Simulation summary

r²SCAN run on Hf6NiGaSb (hafnium nickel gallium antimonide) in P-6, #174, (20-21) surface, NSP calculation finished: surface energy = 1.95 J/m²
r2SCAN+rVV10 with HSE06 band edges run on Cmcm CaSO4(100) on P42/nmc HfO2(101) finished: valence offset (film less substrate) = -0.456 eV, conduction offset (film less substrate) = 1.46 eV
r2SCAN+rVV10 run on ZnS(100) (F-43m) on a Bi2TeO5(100) (Aem2) substrate finished: work of separation = 0.635 J/m², shortest distance across = 2.01 Å, interface dipole = 1.16 eV
dielectric-dependent PBE0 run on La0.6Zr0.4O1.7–4H-SiC interface (remark: a learned potential made the glass) finished: computed insulator gap = 5.55 eV